Calculated properties

* vaesite (nickel disulfide), neutral nickel vacancy, 24-atom cell, Ni-rich: DFT-PBEsol formation enthalpy 1.04 eV
* stishovite (silicon dioxide), neutral silicon vacancy, 48-atom cell, O-rich: MACE-MPA-0+D3(BJ) (machine-learned potential) formation enthalpy 5.57 eV
* Sc5InAlN7 (Cm), neutral scandium vacancy (site 4 of 5), 28-atom cell, from the pure elements: DFT (r2SCAN) (remark: doubtful: it includes the strain energy of another functional's geometry) formation enthalpy 9.74 eV
* SnPtSe4 (P-3m1), neutral antisite tin on the selenium sublattice (next to 3 Pt), 24-atom cell, from the pure elements: DFT (r2SCAN) (remark: doubtful: it includes the strain energy of another functional's geometry) formation enthalpy 0.83 eV
* zinc-blende cadmium(II) oxide, neutral oxygen vacancy, 32-atom cell, O-rich: SevenNet-l3i5 (machine-learned potential) formation enthalpy 2.60 eV
* Hf3ZrC4 (R-3m), neutral carbon vacancy (next to 3 Hf and 3 Zr), 32-atom cell, from the pure elements: PET-MAD-S 1.6 (machine-learned potential) formation enthalpy 1.36 eV
* GeSi15 (Cm), neutral silicon vacancy (site 12 of 15), 48-atom cell, Si-rich: DFT-PBEsol (remark: doubtful) formation enthalpy 2.66 eV
* Ca2Be4As3P (P1), neutral P vacancy, 50-atom cell, from the pure elements: PET-MAD-S 1.6 (machine-learned potential) formation enthalpy 3.97 eV
* CaPd2Si2 (I4/mmm), neutral silicon vacancy, 25-atom cell, from the pure elements: PET-MAD-S 1.6 (machine-learned potential) formation enthalpy 1.91 eV
* Hf4TiS10 (P-1), neutral H interstitial, 30-atom cell, from the pure elements: PBE+D3(BJ) formation enthalpy 0.28 eV
* Ge3N4 (germanium(IV) nitride) (I-43d), neutral fluorine interstitial, 28-atom cell, from the pure elements: LAK (remark: doubtful: it includes the strain energy of another functional's geometry) formation enthalpy 1.41 eV
* Co3In2S2 (R-3m), neutral H interstitial, 28-atom cell, from the pure elements: DFT (r2SCAN) formation enthalpy 0.04 eV